Calculated properties

- HfTa2NbC4 [C2/m, No. 12]: r2SCAN density of states within about 0.4 eV of the Fermi energy 0.290 states/eV per atom
- CaMn2Ge2 [I4/mmm, No. 139], (100) surface plane, 5.9 Å film: PBEsol total magnetic moment per atom 1.02 Bohr magnetons per atom
- BaPtSb [P-6m2], In substituting for Sb, 1 in 8: r2SCAN lattice parameter a 4.581 Å, lattice constant c 4.929 Å, ⟨d_NN⟩ (dopant site, 3-fold coordination) 2.660 Å, lattice volume change on a per-atom basis 0.080 %
- TiTaMo2Si8 [C222, No. 21]: PBEsol density of states within about 0.4 eV of the Fermi energy 0.394 states/eV per atom
- MoMn [Cmmm, No. 65]: PBE density of states within about 0.2 eV of the Fermi energy 0.939 states/eV per atom, mean Fermi velocity ⟨v_F⟩ 4.376 10⁵ m/s, spin polarisation near the Fermi level 36.44 %, maximum local spin moment 1.802 μB
- Ni3In2Bi2 [C2/m, No. 12], (001) surface plane, 5.1 Å film: r2SCAN density of states within about 0.2 eV of the Fermi energy 0.525 states/eV per atom
- niobium monosulfide [P-3m1, No. 164], neutral sulfur vacancy defect, 36-atom cell: r2SCAN density of states within about 0.4 eV of the Fermi energy 0.601 states/eV per atom
- AlInO3 [P63/mmc, No. 194], (10-10) surface plane, 5.6 Å film: optB88-vdW ionization potential (IP) 6.35 eV
- ordered Ga0.6Al0.4Sb [R3m, No. 160], (11-20) surface plane, 8.8 Å film: PET-OMat-S (machine-learned potential) surface formation energy 0.48 J m-2
- VNbO4 [I41md], (110) surface, 4.7 Å film: WC (remark: doubtful: it includes the strain energy of another functional's geometry) surface formation energy 1.16 J m-2
- ordered Ba2Hf0.5Zr0.5PbO6 [I4/mmm, No. 139]: WC (remark: doubtful: it includes the strain energy of another functional's geometry) E_f -2.67 eV/atom
- YScN2 [P4/mmm, No. 123]: PBE compression modulus 174 GPa
- B3 aluminum antimonide, (110) surface plane, 13.1 Å film: HSE06@PBE ionization potential (IP) 5.13 eV [experiment: ionisation energy = 5.22 eV (single crystal, (110) face, 2e+17 carriers per cm³, 300 K, p-type, photoemission threshold)]
- Be12Ti [C2/m], neutral Be vacancy (10-fold site), 26-atom cell: PBE density of states within about 0.4 eV of the Fermi energy 0.222 states/eV per atom
- zinc-blende CdS [F-43m]: HSE06@PBE theoretical band gap 1.90 eV [experiment: band gap = 2.48 eV (cubic)]
- ordered Ge0.5Si2.5N4 [I-4, No. 82], antimony at the silicon position (site 2 of 2), 1 in 10: PBE (remark: doubtful: the moment doesn't fit the electron count, so bands are partly filled on this k-mesh) total spin moment per cell 0.778 μB, maximum local spin moment 0.130 μB